Calculated properties

* InGa4P5 in I-4m2: HSE06 theoretical smallest direct gap 2.223 eV